First-principles data

Compound	Symmetry	Case	Method	Result
tetragonal ordered GeS0.5Se0.5	P4/mmm, tetragonal	-	r²SCAN	shear modulus (Hill average) 51.23 GPa; Young's modulus (Hill average) 121.6 GPa; elastic constant C11 129.5 GPa; elastic constant C12 56.82 GPa; elastic constant C13 7.90 GPa; elastic constant C33 178.9 GPa
In3GaTe4	P3m1	-	PBEsol+D3	shear modulus (Hill average) 13.44 GPa; Young's modulus (Hill average) 33.86 GPa; elastic constant C11 56.26 GPa; elastic constant C12 19.79 GPa; elastic constant C13 11.82 GPa; elastic constant C33 27.79 GPa
Si3C2Ge	Cmc21	-	PET-MAD-S 1.6 (machine-learned potential)	shear modulus (Hill average) 115.2 GPa; Young's modulus (Hill average) 276.5 GPa; Poisson's ratio (Hill average) 0.201; Vickers hardness (empirical estimate) 17.39 GPa; longitudinal speed of sound in a polycrystal 8.973 km/s; transverse speed of sound in a polycrystal 5.492 km/s
monoclinic HfZr2WC4	Cm, monoclinic	-	PET-OMAD-S (machine-learned potential)	shear modulus (Hill average) 163.8 GPa; Young's modulus (Hill average) 403.5 GPa
orthorhombic ordered Ta0.375Nb0.625N	Imm2, orthorhombic	-	PET-OMAD-S (machine-learned potential)	shear modulus (Hill average) 177.2 GPa; Young's modulus (Hill average) 444.6 GPa; Poisson's ratio (Hill average) 0.254; longitudinal speed of sound in a polycrystal 6.954 km/s; transverse speed of sound in a polycrystal 3.991 km/s; elastic Debye temperature 603.8 K
zinc metasilicate ilmenite	-	-	rigid-ion Morse (force field)	shear modulus (Hill average) 80.92 GPa; Young's modulus (Hill average) 213.8 GPa; Poisson's ratio (Hill average) 0.321
trigonal GePb2	P-3m1, trigonal	-	PET-OMat-S (machine-learned potential)	shear modulus (Hill average) 11.30 GPa; Young's modulus (Hill average) 30.21 GPa; elastic constant C11 45.37 GPa; elastic constant C12 22.04 GPa; elastic constant C13 23.38 GPa; elastic constant C33 48.98 GPa
Al3PAs2	Cm	-	GFN1-xTB (tight binding)	shear modulus (Hill average) 31.72 GPa; Young's modulus (Hill average) 82.46 GPa; highest zone-centre vibration of the computed cell 404.6 cm⁻¹; energy relative to the Imm2 order 0.640 meV/atom; Poisson's ratio (Hill average) 0.300; Vickers hardness (empirical estimate) 4.790 GPa
trigonal BaMg2Bi2	P-3m1, trigonal	-	PBEsol	shear modulus (Hill average) 22.49 GPa; Young's modulus (Hill average) 55.68 GPa; elastic constant C11 66.57 GPa; elastic constant C12 21.05 GPa; elastic constant C13 21.02 GPa
monoclinic EuCaMn4P4	P2/m, monoclinic	-	MACE-MPA-0 (machine-learned potential)	shear modulus (Hill average) 44.88 GPa; Young's modulus (Hill average) 111.2 GPa
tetragonal Mg2SnPI3	P4/mmm, tetragonal	-	SevenNet-l3i5 (machine-learned potential)	shear modulus (Hill average) 24.95 GPa; Young's modulus (Hill average) 62.80 GPa; elastic constant C11 93.86 GPa; elastic constant C12 17.32 GPa; elastic constant C13 16.77 GPa; elastic constant C33 101.1 GPa
hexagonal NaHgP	P63mc, hexagonal	-	PET-OMAD-S (machine-learned potential)	shear modulus (Hill average) 16.39 GPa; Young's modulus (Hill average) 42.08 GPa; elastic constant C11 99.76 GPa; elastic constant C12 35.03 GPa; elastic constant C13 6.99 GPa; elastic constant C33 38.06 GPa
trigonal MgZnSSe	P3m1, trigonal	-	PBEsol	shear modulus (Hill average) 22.15 GPa; Young's modulus (Hill average) 59.33 GPa; elastic constant C11 95.15 GPa; elastic constant C12 49.90 GPa; elastic constant C13 39.83 GPa
FeMoPAs	P3m1	-	MACE-MPA-0 (machine-learned potential)	shear modulus (Hill average) 92.42 GPa; Young's modulus (Hill average) 237.8 GPa; elastic constant C11 255.7 GPa; elastic constant C12 120.9 GPa; elastic constant C13 162.9 GPa; elastic constant C33 287.2 GPa
tetragonal Hf8N5	P-4m2, tetragonal	-	PET-OMat-S (machine-learned potential)	shear modulus (Hill average) 96.35 GPa; Young's modulus (Hill average) 248.3 GPa; elastic constant C11 361.4 GPa; elastic constant C12 135.5 GPa; elastic constant C13 119.6 GPa; elastic constant C33 298.6 GPa
Pt2AgCu3	Pm	-	EAM (force field)	shear modulus (Hill average) 43.43 GPa; Young's modulus (Hill average) 118.3 GPa; Poisson's ratio (Hill average) 0.362; longitudinal speed of sound in a polycrystal 3.774 km/s; transverse speed of sound in a polycrystal 1.756 km/s; elastic Debye temperature 247.0 K
trigonal Ta4CN	P31m, trigonal	-	PET-MAD-S 1.6 (machine-learned potential)	shear modulus (Hill average) 128.0 GPa; Young's modulus (Hill average) 328.6 GPa; energy relative to the P312 order -5.577 meV/atom; Poisson's ratio (Hill average) 0.284; longitudinal speed of sound in a polycrystal 5.260 km/s; transverse speed of sound in a polycrystal 2.888 km/s
SrCdF4	P4/mmm	-	PBE	shear modulus (Hill average) 20.84 GPa; Young's modulus (Hill average) 57.43 GPa; elastic constant C11 117.3 GPa; elastic constant C12 66.86 GPa; elastic constant C13 49.10 GPa
Al6N5Sb	Cm	-	MACE-MPA-0 (machine-learned potential)	shear modulus (Hill average) 49.78 GPa; Young's modulus (Hill average) 127.4 GPa; Poisson's ratio (Hill average) 0.280; longitudinal speed of sound in a polycrystal 6.744 km/s; transverse speed of sound in a polycrystal 3.731 km/s; elastic Debye temperature 517.4 K
orthorhombic TiVMn	Imma, orthorhombic	-	MACE-MPA-0 (machine-learned potential)	shear modulus (Hill average) 65.32 GPa; Young's modulus (Hill average) 175.0 GPa; Poisson's ratio (Hill average) 0.339; longitudinal speed of sound in a polycrystal 6.626 km/s; transverse speed of sound in a polycrystal 3.267 km/s; elastic Debye temperature 454.1 K
cubic V4CN3	Pm-3m, cubic	in the unit cell of Ti4CN3	PET-OMat-S (machine-learned potential)	shear modulus (Hill average) 132.6 GPa; Young's modulus (Hill average) 322.2 GPa; elastic constant C11 344.8 GPa; elastic constant C12 110.0 GPa; elastic constant C44 143.8 GPa; Poisson's ratio (Hill average) 0.215
rhombohedral MoAg	R-3m, rhombohedral	-	EAM (force field)	shear modulus (Hill average) 38.68 GPa; Young's modulus (Hill average) 105.6 GPa; Poisson's ratio (Hill average) 0.365; longitudinal speed of sound in a polycrystal 4.327 km/s; transverse speed of sound in a polycrystal 1.994 km/s; elastic Debye temperature 258.1 K
Na2MnN2	P-3m1	-	SevenNet-l3i5 (machine-learned potential)	shear modulus (Hill average) 22.54 GPa; Young's modulus (Hill average) 59.94 GPa; elastic constant C11 176.4 GPa; elastic constant C12 68.35 GPa; elastic constant C13 20.91 GPa; elastic constant C33 56.53 GPa
cubic Sc3TiN4	Pm-3m, cubic	-	r²SCAN	shear modulus (Hill average) 184.8 GPa; Young's modulus (Hill average) 438.0 GPa; elastic constant C11 473.0 GPa; elastic constant C12 111.4 GPa; elastic constant C44 187.5 GPa